Calculated properties

Task: estimate the rev-vdW-DF2 result for Co(EtCp) adsorbed on Si-terminated CoSi2(111).
Answer: net Bader charge on the adsorbate 0.18 e, work function change on adsorption (one adsorbate per 1.12 nm²) -1.16 eV and highest harmonic wavenumber of the adsorbate 3146 cm-1

Q: What does r²SCAN+rVV10 give for the AlCl3 adsorption complex on clean Ru(0001) (associative (non-dissociative) adsorption at 0.99 nm⁻²) (remark: at best metastable, as a reacted form is lower in r2SCAN+rVV10)?
A: The net Bader charge on the adsorbate is 0.07 e and the work function change on adsorption is 0.50 eV.

Q: What does rev-vdW-DF2 give for CCCHCCC(ads) on Mo(321)?
A: The net Bader charge on the adsorbate is -2.69 e, the work function change on adsorption (one adsorbate per 1.11 nm²) is 0.09 eV and the highest harmonic wavenumber of the adsorbate is 3018 cm-1.

Task: estimate the rev-vdW-DF2 result for RhCl* on O-precovered Rh(211), 7.5 O nm⁻² (lateral cell area: 1.07 nm²) (remark: the layer rearranges into a higher form than its reference, and a lower one may exist).
Answer: net Bader charge on the adsorbate 0.11 e, work function change on adsorption 0.29 eV and highest harmonic wavenumber of the adsorbate 290 cm-1

Q: What does r²SCAN+rVV10 give for atomic Cl adsorbed on α-cristobalite SiO2(101) with 4.9 Si-CH3 per nm² (θ = 0.61 nm⁻²) (remark: at best metastable, as a reacted form is lower in r2SCAN+rVV10)?
A: The net Bader charge on the adsorbate is -0.26 e, the vacuum level shift on adsorption is 0.33 eV and the magnitude of the adsorbate's Hirshfeld spin moment is 0.59 μB.

Task: estimate the rev-vdW-DF2 result for HCl* on Cl-precovered Ir(111), 7.8 Cl nm⁻² (lateral cell area: 1.03 nm²) (remark: the search may have missed a lower arrangement of the layer).
Answer: net Bader charge on the adsorbate -0.02 e, work function change on adsorption 0.29 eV and highest harmonic wavenumber of the adsorbate 2620 cm-1

Q: What does r²SCAN+rVV10 give for Hf(OiPr)4 adsorbed on TiN(111), with a full layer of NH in the places of the next N (associative (non-dissociative) adsorption at 0.68 nm⁻²) (remark: an idealized termination)?
A: The net Bader charge on the adsorbate is -0.10 e and the work function change on adsorption is 1.04 eV.

Task: estimate the r²SCAN+rVV10 result for clean ZrN(100) with adsorbed NH3 (associative (non-dissociative) adsorption at 0.73 nm⁻²) (remark: the program warned about an electronic state).
Answer: net Bader charge on the adsorbate -0.01 e and work function change on adsorption -0.22 eV

Task: estimate the r²SCAN+rVV10 result for MoO2Cl2 adsorbed on bare monoclinic HfO2(-111) (coverage 0.76 per nm², intact).
Answer: net Bader charge on the adsorbate -0.32 e and vacuum level shift on adsorption 0.70 eV

Q: What does r²SCAN+rVV10 give for Hf(NEt2)4 adsorbed on amorphous Al2O3 with 7.2 OH per nm² (coverage 0.45 per nm², intact) (remark: one small patch, and a learned potential made the glass; the surface is metastable, as it has a lower form; at best metastable, as a reacted form is lower in r2SCAN+rVV10)?
A: The net Bader charge on the adsorbate is 0.01 e and the vacuum level shift on adsorption is 0.23 eV.

Task: estimate the rev-vdW-DF2 result for SiFCH3(ads) on Si-terminated TiSi2(111), C54 phase.
Answer: net Bader charge on the adsorbate -0.10 e, work function change on adsorption (one adsorbate per 1.36 nm²) -0.05 eV and highest harmonic wavenumber of the adsorbate 3041 cm-1

Task: estimate the r²SCAN+rVV10 result for SF6 adsorbed on CH3-terminated Si(111), with one CH3 on each top Si atom (associative (non-dissociative) adsorption at 0.87 nm⁻²).
Answer: net Bader charge on the adsorbate -0.02 e and vacuum level shift on adsorption -0.02 eV